compound	case	functional	remark	lg(k$_{fwd}$/s⁻¹) at 200 °C	lg(k$_{fwd}$/s⁻¹) at 300 °C	lg(k$_{fwd}$/s⁻¹) at 400 °C
MoO$_{2}$Br$_{2}$* → MoO$_{2}$Br* + Br* on Mo(110) precovered with 10.7 NH/nm²	surface cell area 1.12 nm²	harmonic transition-state theory on rev-vdW-DF2	this method missed its lab check on clean surfaces' barriers; the layer rearranges into a higher form than its reference, and a lower one may exist; may be too fast, as any rise to the separated fragments isn't counted	4.5	5.9	6.9